DFT results

DFT-PBEsol predicts that the (101) surface of Nb5WMn4 (P4/mmm) (12.0 Å film) has a work function Φ of 4.17 eV. DFT-r2SCAN predicts that a (100) slab of Ge2 Pd1 Ti2 (P4/mbm, #127) (t_film = 6.4 Å) has a work function Φ of 3.75 eV. MS-B86bl predicts that the (100) surface of YPt2In (P21/m) (10.5 Å film) has a work function Φ of 3.44 eV. vdW-DF-cx gives a (110) slab of Al1 Ir1 Mg1 Zr1 (F-43m, #216) (t_film = 11.3 Å) a work function Φ of 3.29 eV. r²SCAN+SOC predicts that a (10-11) slab of ditantalum nitride (P-31m, #162) (t_film = 10.0 Å) has a work function Φ of 3.65 eV. DFT-r2SCAN gives a (100) slab of In2 La1 Mg1 Zn1 (I-4m2, #119) (t_film = 4.5 Å) a work function Φ of 3.59 eV. DFT-r2SCAN gives a (001) slab of As1 Rh1 Sr1 (P213, #198) (t_film = 6.5 Å) a work function Φ of 3.27 eV. BEEF-vdW predicts that a (110)-oriented film of Ti3 W2 Zn1 (approximately 9 Å thick) has a work function Φ of 4.80 eV. DFT-r2SCAN gives the (100) surface of Y2Zn2Al (P4/mbm) (6.9 Å film) a work function Φ of 2.90 eV. r²SCAN+rVV10 gives a (11-20) slab of Co2 La6 Pd1 (P-31m, #162) (t_film = 7.0 Å) a work function Φ of 2.76 eV. DFT-HSE06 gives a (100) slab of Ag1 Cl6 In1 Rb1 (C2, #5) (t_film = 10.4 Å) a work function Φ of 6.64 eV. TASK predicts that a (110) film of WIr (about 8 Å thick, with Pt for the outermost Ir) has a work function Φ of 4.25 eV.